First-principles data

crystal	space group	functional	density of states at the Fermi level with spin-orbit coupling [per eV per atom]	cohesive energy per atom with spin-orbit coupling (SOC) [eV atom⁻¹]
hafnium zirconium nickel phosphide (HfZrNiP)	No. 11	r²SCAN	0.46	5.97